2H-tungsten diselenide in P6₃/mmc; GFN1-xTB (tight binding); lowest optical phonon frequency at Γ (imaginary shown as negative): 23.73 1/cm
NaIO2F2 in Cmcm; GGA-PBEsol; lowest optical phonon frequency at Γ (imaginary shown as negative): 44.21 1/cm; relative permittivity εr (electronic contribution, averaged over directions): 2.803; orientationally averaged refractive index in the long-wavelength limit: 1.674
CdRuFe₂ in Fm3̄m; SevenNet-l3i5 (machine-learned potential); lowest optical phonon frequency at Γ (imaginary shown as negative): 59.32 1/cm
NiK₂O₂ in I4/mmm; PBE+U; lowest optical phonon frequency at Γ (imaginary shown as negative): 91.82 1/cm
PbGe₃ in C2/m; GGA-PBE; lowest optical phonon frequency at Γ (imaginary shown as negative): 27.81 1/cm
wurtzite tin carbide in P6₃mc; GGA-PBEsol; lowest optical phonon frequency at Γ (imaginary shown as negative): 97.32 1/cm
cubic potassium hexachlorotellurate; r²SCAN; lowest optical phonon frequency at Γ (imaginary shown as negative): -46.33 1/cm
FeSrNO₂ in P4/mmm; PET-OMat-S (machine-learned potential); lowest optical phonon frequency at Γ (imaginary shown as negative): 124.0 1/cm
Al₃Ag in P4/mmm, biaxially strained by -3% in the (001) plane; PET-OMAD-S (machine-learned potential); lowest optical phonon frequency at Γ (imaginary shown as negative): 83.10 1/cm
fluorite-type cobalt disilicide in Fm3̄m, biaxially strained by -1.6% in the (110) plane; DFT-LDA; lowest optical phonon frequency at Γ (imaginary shown as negative): 344.1 1/cm
CuLi₂As in Fm3̄m; vdW-DF-cx; lowest optical phonon frequency at Γ (imaginary shown as negative): 54.59 1/cm
aluminum nitride; GGA-PBEsol; lowest optical phonon frequency at Γ (imaginary shown as negative): 235.0 1/cm; relative permittivity εr (electronic contribution, averaged over directions): 4.573; orientationally averaged refractive index in the long-wavelength limit: 2.138; optical birefringence (extraordinary minus ordinary): 0.054; vs measured: electronic permittivity 4.6, refractive index 2.1 (infrared)